Crystal  Symmetry  System  Method  Calculated direct band gap [eV]
monoclinic TeSe₂  C2, No. 5  -  GW (G0W0 from r2SCAN)  1.758
trigonal Ac₂SiBr₂  P3̄m1, No. 164  2D slab, 2 monolayers  N12  0.468
Ni2SeS3  P-3m1  sheet, 1 layer  HISS  1.684
rhombohedral HgCs₄P₂ (112̄0)  R3̄m, No. 166  film thickness 12.2 Å  HSE06  1.001